DFT results

r2SCAN predicts that Ni2Fe2Co2Pd (space group Pm) (Pm order with 42% unlike pairs) (remark: doubtful: it includes the strain energy of another functional's geometry) has an energy relative to the Pm order with 46% unlike pairs of 1.633 meV/atom.